V3MoN4 in P-6m2 by N12 (remark: doubtful: it includes the strain energy of another functional's geometry) → energy of mixing from MoN and VN in the P-6m2 structure -30.52 meV/atom